Calculated properties

formula & symmetry & method & result \\
\hline
AlIn$_{2}$N$_{3}$ & I$\bar{4}$m2, tetragonal & PET-OMat-S (machine-learned potential) & bulk modulus B 139 GPa \\
Pb3SnS4 & P4mm & HSE06@PBE & computed energy gap 0.79 eV \\
Ni6MnO8 & R-3m & PBE & lattice parameter a 5.923 Å; unit-cell parameter c 14.34 Å; ρ$_{calc}$ 6.117 g cm⁻³; average nearest-neighbor distance 2.008 Å; shortest Ni–neighbor distance in the first coordination shell 2.083 Å; longest Ni bond length in the first coordination shell 2.095 Å \\
Ge$_{2}$SiC$_{3}$ & P3m1, trigonal & PBEsol & average electron effective mass 0.34 m0 \\